Simulation summary

1. Mg3ZnSeTe3 [Pm]: MACE-MPA-0 (machine-learned potential) bulk modulus B 40 GPa
2. RbAg5 [P6/mmm]: r²SCAN+SOC (remark: doubtful) DOS within ~0.2 eV of E_F 0.239 states/eV per atom